First-principles data

With DFT-LDA, we obtain for a (100)-oriented PdRb2Te2 surface in Immm, #71 (5.9 Å thick) a specific surface energy of 0.63 J m-2.